compound  symmetry  system  theory  remark  result
tetragonal AlInGa₂Sb₄  P4̄2m  -  PBEsol  -  polycrystalline shear modulus in the Voigt-Reuss-Hill approximation 25.82 GPa; Young's modulus E in the Hill approximation 65.82 GPa; largest normal-mode wavenumber at the simulation cell's Brillouin-zone center 307.7 cm-1; energy of mixing ΔE_mix (reference states: Al₃InSb₄ and InGa₃Sb₄, both in space group P4̄3m) 2.615 meV/atom; Poisson's ratio (Hill) 0.275; calculated Vickers hardness (empirical relation) 3.898 GPa
CsCl-type cesium iodide  Pm3̄m  neutral Iᵢ defect, supercell of 32 atoms  PBE+D3(BJ)  doubtful  total spin moment m_s of the cell 1 μB